| formula | symmetry | case | method | specific surface energy [J/m²] |
|---|---|---|---|---|
| BaFeRhAs2 (100) | I-4m2 | 6.0 Å film | r²SCAN+rVV10 | 1.05 |